First-principles data

Ca2GeSiN4 (I-4) by HSE06 => computed Eg 5.05 eV